Computed values

1. amorphous HfO2 with 6.7 OH per nm², reaction O-H* + HfCp(OMe)3 → O-Hf(C5H5)(OMe)2* + MeOH (HfCp(OMe)3 = (cyclopentadienyl)trimethoxohafnium) at a full inhibitor layer of aniline (bound by aniline + OH* → C6H6N* + H2O; 4.2 per nm²), less one molecule per cell,, 1.19 nm² cell: r2SCAN+rVV10 (remark: not checked against measurements; one patch of a glass that a learned potential made) energy change of reaction from isolated reactants to adsorbed products -1.56 eV, ΔE_r for non-interacting reactants going to non-interacting products -0.90 eV